Computed values

HSE06 (partly with r²SCAN force constants) + T-matrix and Boltzmann transport predicts that Ir on Si's site in 4H-SiC in P63mc (4H polytype, hexagonal (h) Si site, charge +1, no free-carrier scattering, 1e20 defects/cm³) (remark: the same calculation in r2SCAN missed its lab check on dopants that give free carriers; the defect's scattering is probably a little low; from a small supercell, whose images affect the defect strongly) has a κL (⊥ c, 300 K) of 151 W/mK and a phonon thermal conductivity parallel to the c-axis at T = 300 K of 132 W/mK.